We ran r²SCAN+rVV10 on an SnS-type monolayer of PbGeS<sub>2</sub> (Ge and S above, Pb and S below) (concerted switching of the whole cell at fixed lattice vectors, s the path length through all atomic coordinates) (remark: not checked against measurements) and found that its polar metal displacement u<sub>armchair</sub> at s = 0.13 Å is 0.35 Å, its polar metal displacement u<sub>armchair</sub> at s = 0.25 Å is 0.27 Å, its polar metal displacement u<sub>armchair</sub> at s = 0.37 Å is 0.19 Å, its polar metal displacement u<sub>armchair</sub> at s = 0.51 Å is 0.09 Å, its polar metal displacement u<sub>armchair</sub> at s = 0.65 Å is -0.01 Å and its polar metal displacement u<sub>armchair</sub> at s = 0.81 Å is -0.15 Å.